1. RbAuS (Cmcm), at 300 K: r2SCAN+rVV10 median speed (heat carriers along the best direction) 1.5 km/s, median lifetime (heat carriers along the best direction) 7.4 ps
2. orthorhombic InYBa₂S₅ (Cmc2₁, No. 36), 300 K: r2SCAN+rVV10 median speed (heat carriers along the best direction) 1.6 km/s, median lifetime (heat carriers along the best direction) 9.1 ps
3. trigonal SnMgTeO₆ (P3̄1c, No. 163), 300 K: r²SCAN median speed (heat carriers along the worst direction) 2.0 km/s, median lifetime (heat carriers along the worst direction) 11 ps
4. trigonal Cd₂KRbP₂ (P3̄m1, No. 164), 300 K: r2SCAN+rVV10 median speed (heat carriers along the best direction) 1.5 km/s, median lifetime (heat carriers along the best direction) 7.1 ps
5. trigonal TaCaSbO₆ (P3̄1c, No. 163), 300 K: r²SCAN median speed (heat carriers along the best direction) 2.5 km/s, median lifetime (heat carriers along the best direction) 12 ps
6. monoclinic InYS₃ (P2₁/m, No. 11), 300 K: r2SCAN+rVV10 median speed (heat carriers along the best direction) 1.8 km/s, median lifetime (heat carriers along the best direction) 12 ps
7. monoclinic SnHfSe₄ (C2/m, No. 12), 300 K: r2SCAN+rVV10 median speed (heat carriers along the best direction) 1.9 km/s, median lifetime (heat carriers along the best direction) 14 ps
8. monoclinic GaSrBaGeN (P2₁/m, No. 11), 600 K: r2SCAN+rVV10 median speed (heat carriers along the worst direction) 1.4 km/s, median lifetime (heat carriers along the worst direction) 9.6 ps
9. rhombohedral AlSiSe (R3̄m, No. 166), 300 K: r2SCAN+rVV10 median speed (heat carriers along the best direction) 2.5 km/s, median lifetime (heat carriers along the best direction) 35 ps
10. rhombohedral Zr₃CrS₈ (R3̄m, No. 166), 300 K: r2SCAN+rVV10 median speed (heat carriers along the best direction) 2.9 km/s, median lifetime (heat carriers along the best direction) 17 ps
11. SnO (Pmn21), at 600 K: r2SCAN+rVV10 median speed (heat carriers along the best direction) 2.3 km/s, median lifetime (heat carriers along the best direction) 18 ps
12. orthorhombic ZnCa₂AsP (Cmc2₁, No. 36), 300 K: r²SCAN median speed (heat carriers along the worst direction) 2.1 km/s, median lifetime (heat carriers along the worst direction) 9.0 ps
13. monoclinic AsP₅ (Cm, No. 8), 300 K: r2SCAN+rVV10 median speed (heat carriers along the best direction) 2.6 km/s, median lifetime (heat carriers along the best direction) 22 ps
14. Ba2MgGa2P4 (C2/m), at 300 K: r²SCAN median speed (heat carriers along the worst direction) 1.6 km/s, median lifetime (heat carriers along the worst direction) 12 ps
15. orthorhombic CrBeCs₂S₄ (Fddd, No. 70), 300 K: r2SCAN+rVV10 median speed (heat carriers along the best direction) 1.9 km/s, median lifetime (heat carriers along the best direction) 2.8 ps
16. monoclinic BaNa₂Si₂O₆ (P2₁, No. 4), 300 K: r²SCAN median speed (heat carriers along the best direction) 2.0 km/s, median lifetime (heat carriers along the best direction) 1.5 ps
17. WMoTe2Se2 (P3m1), at 300 K: r2SCAN+rVV10 median speed (heat carriers along the worst direction) 1.3 km/s, median lifetime (heat carriers along the worst direction) 180 ps
18. tetragonal silver aluminium diselenide (AgAlSe₂) (P4₂/m, No. 84), 300 K: r2SCAN+rVV10 median speed (heat carriers along the worst direction) 0.97 km/s, median lifetime (heat carriers along the worst direction) 9.8 ps
19. trigonal molybdenum sulfoselenide (MoSeS) (P3̄m1, No. 164), 600 K: r2SCAN+rVV10 median speed (heat carriers along the best direction) 2.8 km/s, median lifetime (heat carriers along the best direction) 16 ps
20. monoclinic MnBiSe₃ (P2₁/m, No. 11), 300 K: r2SCAN+rVV10 median speed (heat carriers along the best direction) 1.1 km/s, median lifetime (heat carriers along the best direction) 2.5 ps
21. hexagonal tungsten(IV) telluride (WTe₂) (P6̄m2, No. 187), 600 K: r2SCAN+rVV10 median speed (heat carriers along the worst direction) 1.2 km/s, median lifetime (heat carriers along the worst direction) 100 ps
22. Pt2Se3S (P-3m1), at 300 K: r2SCAN+rVV10 median speed (heat carriers along the best direction) 2.1 km/s, median lifetime (heat carriers along the best direction) 40 ps
23. CdGa4As4S (R3m), at 300 K: r²SCAN median speed (heat carriers along the best direction) 1.8 km/s, median lifetime (heat carriers along the best direction) 33 ps
24. monoclinic Rb₂TeSe₄ (C2/m, No. 12), 300 K: r2SCAN+rVV10 median speed (heat carriers along the worst direction) 0.86 km/s, median lifetime (heat carriers along the worst direction) 6.1 ps